DFT results

r²SCAN run on Y2AuIn8 [No. 123] finished: mean Bader atomic volume of yttrium = 17.4 Å3, mean Bader atomic volume of gold = 25.3 Å3, mean Bader atomic volume of indium = 26.2 Å3
r²SCAN run on LuFe4Ge2 [Pnnm] finished: ρ × λ (worst axis) = 22.3 ×10⁻¹⁶ Ω m², spin polarisation of the current = 47 %